DFT results

| formula | space group | case | functional | remark | result |
|---|---|---|---|---|---|
| CoSi2 | Fm-3m | randomly placed Rh atoms on Co sites, 12.1 per 100 lattice sites, or 36% of the Co sites | PBEsol | - | shortest distance from Rh to the nearest Rh 3.08 Å; shortest distance from Rh to the nearest Co 3.50 Å; shortest distance from Rh to the nearest Si 2.34 Å; shortest distance from Co to the nearest Co 3.63 Å; shortest distance from Co to the nearest Si 2.22 Å; shortest distance from Si to the nearest Si 2.44 Å |
| monoclinic ZrO2 | - | C_O center, on O bonded to 3 Zr at 2.09 Å on average, magnetization 2 μB per cell at charge +2 and 1 μB per cell at charge +1, not the lowest-energy form at charge +1 | HISS | one charge is never the lowest (negative U); the spin is unsure; this method missed its lab check | transition level above valence band (+2/+1) 3.65 eV; transition level below conduction band (+2/+1) 2.49 eV |
| wurtzite ZnO with Na on 4.17% of the cation sites and Y on 4.17% of the cation sites | - | stress-free, one quasi-random Zn44Na2Y2O48 cell, lowest unconstrained path found for polarization reversal in 48 formula units | r2SCAN+rVV10 | not checked against measurements | switching barrier 59.0 meV per formula unit |
| wurtzite AlN | No. 186 | Pt_Al center, charge -1, spin 1, about Cs symmetry, nucleus: Al with 4 N at 1.85 to 1.90 Å, 3.1 Å from the atom with the most spin, mean of 2 alike | PBEsol on HSE06 geometries | - | quadrupole coupling eQVzz/h of ²⁷Al -4.55 MHz; net spin on the atom (in its Voronoi cell) 0.015 electrons |
| 4H-SiC | - | defect pair of a vanadium-for-silicon substitution and a chlorine-for-carbon substitution, on the quasi-cubic site of C and the quasi-cubic site of Si, net spin 3 μB at charge +1 and 2 μB at charge 0 | HISS | the spin is unsure; a lower electronic state was found; such values missed their lab check | emission width at 0 K (hole capture at charge 0) 0.51 eV |
| Ti5Si3 | P63/mcm | interstitial N next to a vacancy of Ti, vacancy on the 4d Ti site | r2SCAN | not checked against measurements; a lower pair with a displaced host atom isn't counted; only metastable, as the same atoms are lower as a pair | formation energy relative to that of N's most stable site (extreme Ti-rich limit, where a native defect costs no energy) 7.16 eV; formation energy relative to that of N's most stable site (extreme Si-rich limit, where a native defect costs no energy) 5.59 eV; formation energy relative to that of N's most stable site (chemical potentials midway between their two extremes) 6.38 eV |
| Ga2O3 with an amorphous structure | - | O atom (bonded to 3 Ga at 1.84 to 1.90 Å) (the lower in coupling of 2 such), undefected host, quenched structure no. 6 | r2SCAN | such values missed their lab check; a learned potential made the glass | quadrupole coupling C_Q of ¹⁷O 4.65 MHz; field-gradient asymmetry η 0.10 |
| SiH4* → SiH3* + H* on Rh(111) with 2.5 nm⁻² of preadsorbed N,N'-dimethylacetamidinate | - | 1.57 nm² cell, Me-amd: N,N'-dimethylacetamidinate | harmonic transition-state theory on RPBE//rev-vdW-DF2 | a bond is so stretched that an adsorbate may be little more than its pieces; the path may rise further; only an estimate, as no saddle converged | log10 of the backward rate constant in s⁻¹ (300 °C, per site at unit coverages) -7.6 |